First-principles data

* ZrTiTe₄ [P2/m], nanosheet, 2 layers: PBE+D3(BJ) energy of cleavage 0.63 J/m²
* Mg₄TiN₄ [P4̄3m], C incorporated on the N sublattice, 25% C: PBE0 calculated largest Eg near the Fermi energy 1.288 eV, calculated energy separation between the highest filled and lowest empty states 0.000 eV, net spin magnetization integrated over the cell 1 μ_B, maximum atom-resolved spin moment 0.548 μ_B